According to r²SCAN, Sr₃Au₄In₄ in No. 71 has a bandwidth of hyperbolic dispersion of 0.00 eV and an absorptive part ε2 of the interband dielectric function averaged from 800 to 2500 nm of 39.
According to r²SCAN, Y3AuIn2 in P4/mmm has a bandwidth of hyperbolic dispersion of 0.00 eV and an absorptive part ε2 of the interband dielectric function averaged from 800 to 2500 nm of 27.
At the r²SCAN level, Sc₅Pt₄Au in No. 123 shows a bandwidth of hyperbolic dispersion of 0.00 eV and an absorptive part ε2 of the interband dielectric function averaged from 800 to 2500 nm of 13.
According to r²SCAN, Zr₆PtSe₂ in No. 189 has a bandwidth of hyperbolic dispersion of 0.06 eV and an absorptive part ε2 of the interband dielectric function averaged from 800 to 2500 nm of 48.
According to r²SCAN, WPd₁₄Cu in No. 123 has a bandwidth of hyperbolic dispersion of 0.00 eV and an absorptive part ε2 of the interband dielectric function averaged from 800 to 2500 nm of 72.
According to r²SCAN, Cu₂PtAl in No. 119 has a bandwidth of hyperbolic dispersion of 0.00 eV and an absorptive part ε2 of the interband dielectric function averaged from 800 to 2500 nm of 29.
According to r²SCAN, ScZn₂Al in No. 63 has a bandwidth of hyperbolic dispersion of 0.00 eV and an absorptive part ε2 of the interband dielectric function averaged from 800 to 2500 nm of 38.
According to r²SCAN, BaAgGa in No. 12 has a bandwidth of hyperbolic dispersion of 0.00 eV and an absorptive part ε2 of the interband dielectric function averaged from 800 to 2500 nm of 31.